tetragonal Ga4BN5 (113) surface in P-4m2 / r2SCAN meta-GGA / specific surface energy 2.2 J/m²
CuCr2O4 in I41/amd, (110) surface / r²SCAN+U / specific surface energy 1.5 J/m²
orthorhombic GaZn2O2N (010) surface in Cmc2_1 / r2SCAN meta-GGA / specific surface energy 1.3 J/m²
hexagonal AgSr2AsTe (20-21) surface in P6_3/mmc / r²SCAN+rVV10 (remark: may be polar) / specific surface energy 0.8 J/m²
monoclinic Ta2Th2C3 (31-1) surface in C2/m / DFT (PBEsol) / specific surface energy 1.4 J/m²
orthorhombic Th3InTe2 (010) surface in Cmcm / r²SCAN+rVV10 / specific surface energy 0.5 J/m²
Na2Sr10Zn12O22(O2) in P1, (10-1) surface / r2SCAN meta-GGA / specific surface energy 0.8 J/m²
orthorhombic Ba3GeO (120) surface in Pnma / r²SCAN+rVV10 (remark: perhaps lowered by a distortion) / specific surface energy 0.7 J/m²
orthorhombic Sc2Ca2O5 (141) surface in Pnma / r²SCAN+rVV10 / specific surface energy 1.5 J/m²
orthorhombic Co2FeB (111) surface in Pnma / r2SCAN meta-GGA / specific surface energy 2.7 J/m²
cubic Fe6MnSi (110) surface in Pm-3 / r2SCAN meta-GGA / specific surface energy 2.2 J/m²
Ca3CdO4 in Pm-3m, (100) surface / r2SCAN meta-GGA / specific surface energy 0.8 J/m²